DFT results

At the DFT (PBEsol) level, a two-dimensional structure of yttrium chloride YCl3 (+1.5% biaxial strain in its plane) (remark: without LO-TO splitting) shows a highest Γ-point phonon frequency of 305 1/cm.
According to DFT (PBE), the lithium lead silicide LiPbSi in P63/mmc (on the lattice of LiPbGe) (remark: doubtful) has a density of states within about 0.2 eV of the Fermi energy of 0.429 states/eV per atom.
At the DFT (PBE) level, the bismuth ruthenium aluminum oxide Bi2RuAlO6 in P4/mmm (at 8 GPa) shows a density of states within about 0.2 eV of the Fermi energy of 0.328 states/eV per atom, a spin polarization near the Fermi level of -15.01 % and a largest local spin magnetic moment μ_spin of 0.543 μ_B.
According to DFT (PBEsol), the tungsten molybdenum chromium nitride W3MoCrN5 in P3m1 (remark: doubtful) has a magnetic moment per atom of 0.1 μB per atom.